| compound | system | theory | remark | result |
|---|---|---|---|---|
| bare Ru(0001) | band of the antisymmetric Ru-O stretch of O bonded to C and three Ru (mixed with the skeletal bend at Ru bonded to O and 9 Ru; 2 modes per cell) at the reacting site before the step OMe* → O* + CH3* (earlier: OMe is adsorbed alone), 1.0 nm² cell | rev-vdW-DF2 | such values missed their lab check in r2SCAN+rVV10 | intensity-weighted mean harmonic frequency 325 cm^-1 |
| N adatom on hydroxylated monoclinic ZrO$_2$(001) with 7.5 bridging OH per nm² | coverage 0.93 per nm² | r²SCAN+rVV10 | a bond of the surface opens | net Bader charge of the adsorbate -0.57 e; VL shift upon adsorption 0.11 eV; magnitude of the net Hirshfeld spin moment on the adsorbate 0.47 μB |
| Ir substituting for one Si atom at a depth of 0.4 Å in Si-terminated NbSi$_2$(10-12) | - | rev-vdW-DF2 | - | h_Ir above the clean-surface top atomic plane -0.28 Å; deviation of the iridium atom from the regular lattice position 0.24 Å; nearest Ir–Si separation 2.48 Å; nearest Ir–Nb separation 2.63 Å; Bader net atomic charge Q(Ir) -1.14 e; maximal displacement magnitude among host atoms 0.61 Å |
| wurtzite Al0.75Sc0.25N with O on 6.25% of the anion sites and compensating vacancies on 2.08% of the cation sites | (0001) film at -3% biaxial strain, one quasi-random Al35Sc12N45O3 cell, uniform polarization reversal through the layered hexagonal structure | r2SCAN | the same calculation in r2SCAN+rVV10 missed its lab check; real films switch at far lower fields | intrinsic coercive field from max. dE/dP along the path, forward switching 40.7 MV/cm; E$_c$,int from the path's maximum slope, backward direction 40.8 MV/cm |
| O-vacancy defect in a-In-Ga-Sn-O of metal composition In:Ga:Sn = 4:1:1 (atomic) | mean over 4 sites with 3 In around the O site | HSE06 | a learned potential made the glass; not checked against measurements; the RPA puts such levels lower in energy; leaves out sites that trap nothing; some of its traps are shallow in r2SCAN, and may ionise in a larger cell | transition level ε(0/2+) measured down from the CBM -0.64 eV; E$_C$ − ε(+2/0), both charge states at one site -0.51 eV |
| gallium zinc oxide (amorphous, 1 Ga per 1 Zn) | O atom (neighbours Ga at 1.90 Å (which has 4 O), Ga at 1.93 Å (3 O), Zn at 2.06 Å (4 O), Zn at 2.20 Å (4 O); 2.77 Å from the defect) at an O vacancy holding one H (charge +1; as H on metal; the missing O was bonded to 2 Ga and 1 Zn; nearest metals Ga at 1.8 Å, Ga at 2.7 Å, Zn at 3.0 Å, Zn at 3.5 Å and Ga at 3.6 Å) | LAK on r²SCAN geometries | such values missed their lab check; a learned potential made the glass; the sign means little, as η is near 1 | ¹⁷O quadrupole coupling C_Q (eQV_zz/h) -1.64 MHz; EFG asymmetry parameter η 0.90 |
| amorphous HfO$_2$ with 6.7×10¹⁴ F atoms/cm² | ligand transfer F* + SiCl(CH3)3 → Cl* + SiF(CH3)3, which hands Cl to a top Hf atom (originally bonded to 5 F and 1 O), 1.19 nm² cell | rev-vdW-DF2//r²SCAN+rVV10 | r2SCAN+rVV10 missed its lab check on barriers; a more strongly bound state lies off this path; one patch of a glass that a learned potential made; the barrier may be largely the molecule's release from another site; the surface is metastable, as it has a lower form | overall barrier including desorption (largest rise from any state to a later one) 0.98 eV |
| single Br atom on suspended graphene containing a 21.8° pentagon-heptagon tilt grain boundary | where it lands | r²SCAN+rVV10 | within the noise | highest harmonic normal-mode frequency of the guest with all host atoms fixed 65 cm^-1; harmonic vib. freq. of the guest (2nd highest, frozen host) 27 cm^-1; harmonic wavenumber of the guest with the sheet held still, 3rd highest mode, negative if imaginary -14 cm^-1 |